crystal & space group & case & theory & result \\
\hline
orthorhombic NpPt & No. 63 & (001)-plane biaxial strain: +2% & r2SCAN meta-GGA & average DOS within approximately ±0.2 eV of the Fermi level 0.899 states/eV per atom; Fermi velocity averaged over the Fermi surface 3.816 10⁵ m/s; electron spin polarization in an energy window around E_F 36.57 %; largest on-site spin moment 3.682 μB; strain energy per atom 4.729 meV/atom; average in-plane normal stress (+ tensile, − compressive) 1.632 GPa \\
tetragonal Fe2Ni5Zn & No. 139 & - & r2SCAN meta-GGA & theoretical bandgap energy 0.00 eV \\